Simulation summary

initially clean Al(110) after adsorption of 26.7 F atoms per nm², surface unit cell of 0.90 nm² by r2SCAN+rVV10 (remark: a rebuilt layer, which a real surface needn't reach; from a provisional projection) => ICOHP(F-Al), mean for added F bonded to 2 Al -5.08 eV, mean fluorine–aluminum bond order (ICOBI) for added fluorine bound to 2 Al 0.38
F-modified α-Al2O3(0001) with 15.3 nm⁻² bridge-bonded F, after 2:1 F-for-O substitution of 2.2 O nm⁻², surface unit cell of 1.37 nm² by r2SCAN+rVV10 (remark: a rebuilt layer, which a real surface needn't reach; from a provisional projection) => ICOHP(F-Al), mean for added F bonded to 2 Al -4.99 eV, mean fluorine–aluminum bond order (ICOBI) for added fluorine bound to 2 Al 0.36
initially unpassivated AlN(10-10) with fluorine adsorbed to an areal density of 13.0 atoms/nm², surface unit cell of 0.93 nm² by r2SCAN+rVV10 (remark: a rebuilt layer, which a real surface needn't reach; from a provisional projection; not fully relaxed) => ICOHP(F-Al), mean for added F bonded to 2 Al -5.10 eV, mean fluorine–aluminum bond order (ICOBI) for added fluorine bound to 2 Al 0.38